Simulation summary

BiO4Sc(001) surface (P2/c), 10.6 Å thick layer by MACE-MPA-0+D3(BJ) (machine-learned potential) -> surface energy γ 1.27 J/m²
RuTa2(101) surface (P4/mmm), 12.1 Å thick layer by TASK -> density of electronic states g(E) within roughly 0.2 eV on either side of the Fermi level 0.718 states/eV per atom
Cd2KRbAs2 (P-3m1), neutral K-on-Rb antisite, 24-atom cell, from the pure elements by HSE (remark: doubtful: it includes the strain energy of another functional's geometry) -> energy of formation -0.04 eV
CoGeIr2Ni3Si5 (Pmm2) by r²SCAN -> density of electronic states g(E) within roughly 0.4 eV on either side of the Fermi level 0.286 states/eV per atom, degree of spin polarisation around EF -11.89 %, largest on-site spin moment 0.673 Bohr magnetons, excess enthalpy over a mechanical mixture of Pmm2 Co3Ni3GeSi5 and Pmm2 Ir3Ni3GeSi5 8.634 meV atom⁻¹
S4SnTi (C2/m) by rev-vdW-DF2 -> average volume per atom 21.1 A^3/atom
Fe6Ge2P(10-10) surface (P-62m), 16.4 Å thick layer by HSE (remark: doubtful: it includes the strain energy of another functional's geometry) -> surface energy γ 1.19 J/m²
Ga2S2Se (I41md) by HSE -> theoretical band gap Eg 3.51 eV
SrPtO3 (R-3), (10-11) surface, 9.2 Å film by BLYP (remark: doubtful: it includes the strain energy of another functional's geometry) -> surface energy γ 0.85 J/m²
eldfellite (FeNaO8S2), neutral V_S defect, 36-atom supercell, referenced to the pure elements by r²SCAN (remark: not the ground state) -> energy of formation 8.63 eV
AsB4NP2(010) surface (Cm), 4.6 Å thick layer by r²SCAN -> mean nearest-neighbor separation 1.760 Å, vertical distance between the film's topmost and bottommost nuclei 3.729 Å, minimum distance between any two atoms 1.434 Å
PbSe2Sn3Te2 (Imm2) by r²SCAN -> average volume per atom 30.8 A^3/atom
FOPu(100) surface (P4/nmm), 7.8 Å thick layer by r²SCAN -> theoretical band gap Eg 0.22 eV